First-principles data

* parallel-aligned 2L InSe under interlayer sliding from AbbA-BccB to AbbA-CaaC stacking, in-plane lattice strained +2% along both axes, site letters run upward, cations lowercase and anions uppercase: optB86b-vdW (remark: not checked against measurements) lattice constant (fixed at the lone layer's with this strain) 4.102 Å, change in the electrostatic potential step (vacuum above minus below) -4.7 mV, switchable 2D polarization (half the magnitude of the change in the vertical dipole per area) 0.021 pC/m, 2D elastic constant C11 of one layer 46.5 N/m, 2D elastic constant C12 of one layer 11.0 N/m